Simulation summary

transition-state theory on HSE06-D3(BJ)//r2SCAN+rVV10 predicts that the reaction O-H* + Zr(NMe2)4 → O-Zr(NMe2)3* + HNMe2 (Zr(NMe2)4 = tetrakis(dimethylamido)zirconium) on amorphous Al2O3 with 7.2 OH/nm² (10 Pa gas pressure, 1.11 nm² cell) (remark: r2SCAN+rVV10 missed its lab check on sticking probabilities; crowded by its periodic images; includes a surface proton's move; one patch of a glass that a learned potential made; the slab has a lower form) has a log₁₀ of the net reaction rate per surface site (s⁻¹) at 150 °C, side reactions ignored of 4.2, a log₁₀ of the net reaction rate per surface site (s⁻¹) at 250 °C, side reactions ignored of 4.1, a log₁₀ of the net reaction rate per surface site (s⁻¹) at 350 °C, side reactions ignored of 4.1 and a log₁₀ of the net reaction rate per surface site (s⁻¹) at 450 °C, side reactions ignored of 4.0. transition-state theory on r2SCAN+rVV10 gives the reaction Ru(tmm)(CO)3 → Ru(tmm)(CO)2* + CO (Ru(tmm)(CO)3 = tricarbonyl(trimethylenemethane)ruthenium) at a full inhibitor layer of butylphosphonic acid (bound by BuPO3H2 + OH* → PC4H10O3* + H2O; 0.7 per nm²) on SiOCH, modeled as methylated amorphous SiO2 with 2.8 Si-CH3 and 1.4 OH per nm² (10 Pa gas pressure, 1.45 nm² cell) (remark: not checked against measurements; one patch of a glass that a learned potential made; the slab may have a lower form; with estimated vibrations) a log₁₀ of the net reaction rate per surface site (s⁻¹) at 150 °C, side reactions ignored of -16.8, a log₁₀ of the net reaction rate per surface site (s⁻¹) at 250 °C, side reactions ignored of -13.7 and a log₁₀ of the net reaction rate per surface site (s⁻¹) at 350 °C, side reactions ignored of -11.6.